First-principles data

Compound; Space group; Case; Theory; Result
iridium oxide(101) surface; P4₂/mnm; film thickness 5.2 Å; HSE; electronic DOS in a window of about ±0.2 eV centered on the Fermi energy 0.315 states/eV per atom
Y₂VAsO₈(100) surface; I4̄m2; film thickness 10.6 Å; HSE; "mean nearest-neighbor separation 1.789 Å; geometric slab thickness excluding atomic radii 9.619 Å; minimum distance between any two atoms 1.649 Å"